Simulation summary

- α-Hf: r2SCAN+rVV10 lattice constant a 3.186 Å, lattice constant c 5.028 Å; vs measured: a = 3.19 Å (hexagonal)